DFT results

With HISS, we obtain for H_O in a-InAlO (In:Al = 2:1) (remark: a learned potential made the glass; not checked against measurements) a σ$_{sites}$ of the minimum single-hop barrier for H moving from a metal to a hydroxyl, q = +1 of 0.20 eV.